Computed values

[DFT-r2SCAN] Zr5Ti2N7 (R-3m): unit cell dimension a = 3.182 Å, cell length c = 54.30 Å
[DFT-r2SCAN] B7N5P2 (R3m), substitutional tellurium impurity at the phosphorus site (site 1 of 2), 16.7% Te: unit cell dimension a = 2.737 Å, cell length c = 49.19 Å, mean dopant–neighbour distance over the 4 closest atoms = 2.148 Å, per-atom volume change ΔV/V0 = 2.325 %